We ran GGA-PBEsol on KGaSiSeS3 (P1) and found that its volume is 26.6 Å³/atom.